Calculated properties

We ran DFT (r2SCAN) on wurtzite LiBr and found that its r2SCAN high-frequency relative permittivity is 2.68. When LiBr (Fm-3m) is measured, the electronic permittivity is 3.2 (table mostly at 300 K).

We ran DFT (r2SCAN) on the (212) facet of niobium ruthenium boride (Nb2RuB2) (space group P4/mnc) and found that its WF is 4.23 eV.

When magnesium zinc oxide (MgZnO2) (space group P3m1) is calculated with DFT (r2SCAN), the V/N is 11.8 A^3/atom.

We ran r2SCAN+rVV10 on the (011) Na2HgSiTe4 surface (space group C2) (remark: perhaps lowered by a distortion) and found that its specific surface energy is 0.37 J m-2.

When magnesium mercury osmium sulfide (Mg8Hg3OsS12) (space group P1) is calculated with DFT (r2SCAN), the D_calc is 4.11 g/cm^3, the E_hull (compound itself excluded from the hull) is 193 meV per atom and the cohesive energy Ec is 3.47 eV/atom.

We ran DFT (r2SCAN) on Ag2GeO3 (space group P212121) (gap: HSE06, wavelength: 589, thickness: 500) and found that its calculated Kane parameter Ep for the transition across the lowest direct bandgap is 0.05 eV.

We ran r2SCAN+rVV10 on KGe3AsP2 (space group Pmc21) and found that its D_calc is 3.66 g/cm^3, its E_hull (compound itself excluded from the hull) is 14 meV per atom and its cohesive energy Ec is 3.57 eV/atom.

When ZnBeGe2N4 (space group Pc) is calculated with hybrid DFT (HSE06), the calculated energy band gap is 4.02 eV.